First-principles data

Ta(CH$_{3}$O)$_{5}$(NH)* decomposition to Ta(CH$_{3}$O)$_{4}$(NH)* and CH$_{3}$O* over the N-terminated (10-11) facet of epsilon-TaN | rev-vdW-DF2 | Ta-O bond length in the transition state (breaking bond): 2.59 Å | absolute value of the transition-state imaginary frequency, frozen slab: 64 cm⁻¹ | q$_{ads}$(TS), net Bader charge: -1.45 e | ZPE correction to the forward barrier: -0.01 eV